Computed values

compound & space group & system & theory & remark & isotropic hyperfine parameter a(⁶⁹Ga) [MHz] & Ga-69 dipolar hyperfine constant A_dip (A∥ = A_iso + 2A_dip) [MHz] \\
\hline
β-gallium sesquioxide & C2/m & nearest-neighbor Li_Ga–Li_i pair, charge 0, spin 1/2, on the Ga site with 4 O at a mean 1.84 Å, about C1 symmetry, nucleus: Ga with 4 O at 1.81 to 1.88 Å, 1.88 Å from the atom with the most spin & hybrid DFT (HSE06) & a lower, rearranged state exists; the isotropic part lacks core polarization & -79.4 & 1.37 \\
wurtzite GaN & P63mc & As on N's site next to Sc on Ga's site, charge +2, spin 1, about Cs symmetry, nucleus: Ga with 4 N at 1.95 to 1.96 Å, 3.51 Å from the atom with the most spin & r²SCAN on HSE06 geometries & the isotropic part lacks core polarization; in a test radical the isotropic part was over 25% off the all-electron value & -13.4 & -0.44 \\